Calculated properties

Compound; Space group; System; Method; Remark; Result
BaNbF7; P21/m; holes; r2SCAN + spin-orbit coupling; The holes are so heavy that they may hop rather than move in bands, which the calculation assumes; "thermoelectric power at 900 K and a carrier density of 1e+18 cm⁻³ 871 uV/K; thermoelectric power at 900 K and a carrier density of 1e+19 cm⁻³ 672 uV/K; thermoelectric power at 900 K and a carrier density of 1e+20 cm⁻³ 474 uV/K; thermoelectric power at 900 K and a carrier density of 1e+21 cm⁻³ 276 uV/K"
CaCuIn2; Cmcm; -; r²SCAN; -; "dω_max/dP 6.5 cm-1/GPa; mode Grüneisen parameter γ(ω_max) 2.00; lowest mode Grüneisen constant from 50 cm-1 upwards 1.2; K 57 GPa"
Mg6NiMnO8; P4/mmm; at 300 kelvin; r2SCAN+U; -; "median phonon MFP for thermal transport 150 nm; median group velocity of heat-carrying phonons 5.2 km s⁻¹; κ-weighted median phonon relaxation time 34 ps"
Cu2CdGeSe2S2; Fmm2; -; r²SCAN; -; E_form -0.46 eV/atom